DFT results

## NiAs-type IrSn (P63/mmc), (010) surface, 10.3 Å film
HSE06 results
work function: 4.39 eV

## BaPdP (11-20) surface (P-6m2, hexagonal), 4.2 Å thick layer
HSE06 results
work function: 2.78 eV

## MgHf2Ni2, (100)-cut slab, slab thickness of about 7 Å, indexed in the ordered cell, Hf atoms nearest the surface replaced with Ti
rev-vdW-DF2 results
work function: 4.16 eV

## hcp Hf (0001) surface, 7.5 Å thick layer
rSCAN results
work function: 4.46 eV
lab value: Hf (hcp, P63/mmc): work function 3.9 eV (photoemission)

## CuAl4 (110) surface (I4/mmm, tetragonal), 8.0 Å thick layer
PBEsol results
work function: 4.42 eV

## W6Ag (10-11) surface (R-3, rhombohedral), 7.8 Å thick layer
TM results
work function: 4.34 eV

## Cu8Si (110) surface (I4/mmm, tetragonal), 16.0 Å thick layer
r2SCAN results
work function: 4.53 eV

## TiMo2S5Se, I substituting for S (site 1 of 5) in a sheet, 1 in 15
PBEsol results
remark: doubtful
work function: 5.42 eV

## ScSe (11-20) surface (P-6m2, hexagonal), 9.0 Å thick layer
PBEsol results
work function: 3.35 eV

## IrSn2, (311)-cut slab, roughly 8 angstroms thick
r2SCAN results
work function: 4.65 eV

## Y4PdNi (001) surface (C2/c, monoclinic), 10.2 Å thick layer
HSE06 results
work function: 2.99 eV

## Zr2NbAg, (110)-cut slab, ≈7 Å thick, Ag → Li substitution at the outermost Ag sites
LDA results
work function: 3.74 eV

## PdZrSb2 (100) surface (P4/nmm, tetragonal), 8.5 Å thick layer
r2SCAN+SOC results
work function: 4.45 eV

## Ru5Pt2 (010) surface (Immm, orthorhombic), 9.5 Å thick layer
HSE06 results
work function: 5.08 eV

## Sn2SiGe2 (010) surface (C2/m, monoclinic), 5.7 Å thick layer
r2SCAN+rVV10 results
work function: 4.38 eV

## BaPtGe (P213), (001) surface, 13.5 Å film
PBEsol results
work function: 3.07 eV

## Ti6GaN (11-20) surface (R-3, rhombohedral), 11.5 Å thick layer
mBEEF results
work function: 3.72 eV

## MgYPt2, (110)-cut slab, ≈7 Å thick, Mg → In substitution at the outermost Mg sites
r2SCAN results
work function: 3.90 eV

## Zr4NiS8 (C2/m), (100) surface, 12.5 Å film
PBEsol results
work function: 3.93 eV

## ZrTiSiGe (010) surface (Pm, monoclinic), 5.5 Å thick layer
vdW-DF3-opt2 results
work function: 4.13 eV

## GaGe2Bi, (110)-cut slab, ≈8 Å thick, Bi → Sn substitution at the outermost Bi sites
PBEsol results
work function: 4.35 eV

## ScNbGe, (001)-cut slab, slab thickness of about 7 Å, indexed in the ordered cell, Sc atoms nearest the surface replaced with La
HISS+SOC results
work function: 2.71 eV

## Sc6Zn5Sn (010) surface (Cmmm, orthorhombic), 14.2 Å thick layer
PBEsol results
work function: 3.78 eV

## Hf2Pt2GaBi, (110) film, about 9 Å thick
SG4 results
work function: 3.96 eV

## ScZrTi2P2 (100) surface (I4mm, tetragonal), 5.5 Å thick layer
r2SCAN results
work function: 3.54 eV

## VMo4GeSi2 (101) surface (I4/mcm, tetragonal), 10.8 Å thick layer
BLYP results
work function: 3.75 eV

## TiNb2CN2 (110) surface (I4/mmm, tetragonal), 8.7 Å thick layer
rev-vdW-DF2 results
work function: 3.50 eV

## ZrTi5C6 (010) surface (C2/m, monoclinic), 4.6 Å thick layer
r2SCAN+SOC results
work function: 4.10 eV

## ZrTiSi, (001)-cut slab, with a thickness of about 7 Å, orientation given in the ordered crystal's own axes
r2SCAN results
work function: 3.14 eV

## Mg3PtAl3Ge2 (10-10) surface (P-62m, hexagonal), 11.7 Å thick layer
r2SCAN results
work function: 3.90 eV

## SrLaPt2P2 (P-3m1), (11-20) surface, 6.2 Å film
HSE06 results
work function: 3.70 eV

## Ti6SnSb2, (10-10) film, about 12 Å thick (on the ordered crystal's own axes), with Zr for the outermost Ti
PBEsol results
remark: doubtful: the cells may be in different spin or electronic states, so their differences needn't come from the stated change
work function: 3.79 eV